DFT results

chalcopyrite copper thiogallate in I-42d, substitutional Sb impurity at the Cu site, substituted fraction x = 1/8 by MACE-MPA-0 (machine-learned potential) => ΔE_sub 2.7 eV
triclinic Ti2WMoC3 in P1, substitutional Nb impurity at the Mo site, substituted fraction x = 1/4 by PET-OMAD-S (machine-learned potential) => ΔE_sub -0.6 eV
fergusonite yttrium orthoniobate in C2/c, substitutional Bi impurity at the Nb site, substituted fraction x = 1/4 by WC (remark: doubtful: it includes the strain energy of another functional's geometry) => ΔE_sub 7.9 eV
MoVS3Te in P-6m2, Re substituting for Mo (next to 6 S), 1 in 6 by DFT-r2SCAN (remark: doubtful: it includes the strain energy of another functional's geometry) => ΔE_sub 1.6 eV
tetragonal LaScTiIr2 in I-4m2, substitutional Hf impurity at the Sc site, substituted fraction x = 1/5 by DFT-HSE06 => ΔE_sub 0.1 eV
trigonal CdZn5S4Te2 in P3m1, substitutional P impurity at the S site (site 4 of 4), substituted fraction x = 1/16 by PET-OMAD-S (machine-learned potential) => ΔE_sub 1.9 eV
tetragonal Ta3W2 in I4/mmm, substitutional Re impurity at the W site, substituted fraction x = 1/10 by rev-vdW-DF2 (remark: doubtful: it includes the strain energy of another functional's geometry) => ΔE_sub -0.8 eV
triclinic Cd4Zn2STe5 in P1, substitutional Al impurity at the Zn site (site 1 of 2), substituted fraction x = 1/6 by r²SCAN+SOC (remark: doubtful: it includes the strain energy of another functional's geometry) => ΔE_sub 1.1 eV
orthorhombic SrCuO2, substitutional Sb impurity at the Cu site, substituted fraction x = 1/8 by r²SCAN+rVV10 (remark: doubtful: it includes the strain energy of another functional's geometry) => ΔE_sub 0.1 eV
cubic La3CSb in Pm-3m, substitutional Y impurity at the La site, substituted fraction x = 1/24 by DFT-PBEsol => ΔE_sub -0.1 eV
tetragonal La2NiAl4Ge2 in I4/mmm, substitutional Sr impurity at the La site, substituted fraction x = 1/8 by optPBE-vdW (remark: doubtful: it includes the strain energy of another functional's geometry) => ΔE_sub 0.6 eV
orthorhombic SrAl2Te4 in Cccm, substitutional Si impurity at the Al site, substituted fraction x = 1/8 by DFT-r2SCAN => ΔE_sub 2.1 eV
monoclinic zinc molybdenum oxide, substitutional Pd impurity at the Zn site, substituted fraction x = 1/4 by DFT-r2SCAN => ΔE_sub 3.1 eV
monoclinic YWN3 in Pm, substitutional S impurity at the N site (site 2 of 3), substituted fraction x = 1/21 by SevenNet-0 (machine-learned potential) (remark: doubtful) => ΔE_sub 0.2 eV
triclinic Pb7S4Se3 in P1, substitutional Te impurity at the Se site (site 2 of 3), substituted fraction x = 1/6 by DFT-PBEsol => ΔE_sub 0.7 eV
trigonal silver fulminate (AgNCO), substitutional Ge impurity at the C site, substituted fraction x = 1/6 by DFT-HSE06 (remark: doubtful: the cell isn't fully relaxed) => ΔE_sub 0.9 eV
tetragonal Ca2InGaN2 in P4mm, substitutional Yb impurity at the Ca site (site 1 of 2), substituted fraction x = 1/8 by optB86b-vdW (remark: doubtful: it includes the strain energy of another functional's geometry) => ΔE_sub -0.5 eV
Ti6Ir7Al16 in Fm-3m, V substituting for Ti, 1 in 6 by DFT-PBEsol => ΔE_sub 0.7 eV
hexagonal Nb3V2N5 in P-6m2, substitutional O impurity at the N site (next to 3 Nb and 3 V), substituted fraction x = 1/20 by r²SCAN+D3(BJ) => ΔE_sub -1.5 eV
HfTiGe4 in C2/m, Ta substituting for Ti, 1 in 6 by PET-OMAD-S (machine-learned potential) => ΔE_sub 0.4 eV
trigonal TaSi2 (tantalum disilicide) in P3_112, substitutional Ti impurity at the Ta site, substituted fraction x = 1/9 by DFT-r2SCAN => ΔE_sub -0.4 eV
trigonal Hf3ZrS5Se3 in P3m1, substitutional vanadium impurity at the Hf site (site 2 of 3), substituted fraction x = 1/9 by DFT-PBEsol (remark: doubtful: it includes the strain energy of another functional's geometry) => ΔE_sub 2.8 eV
tetragonal LaRuPdSi2 in I-4m2, substitutional Y impurity at the La site, substituted fraction x = 1/9 by DFT-PBEsol => ΔE_sub -0.3 eV
rhombohedral Zr2GaC in R3m, substitutional In impurity at the Ga site, substituted fraction x = 1/7 by DFT-PBEsol => ΔE_sub 0.2 eV